Simulation summary

4H-SiC, Be_{C} center, 4H polytype, charge +1, spin 3/2, on the quasi-cubic site of C, about C3v symmetry, nucleus: Si with 4 C at 1.87 to 1.89 Å, 4.79 Å from the atom with the most spin, mean of 6 alike by HSE06 (remark: this charge is never the stable one; the isotropic part lacks core polarization) => ²⁹Si A-tensor principal component of least magnitude -1.86 MHz, middle principal silicon-29 HFC value by magnitude -1.93 MHz, ²⁹Si principal hyperfine coupling constant of largest magnitude -4.68 MHz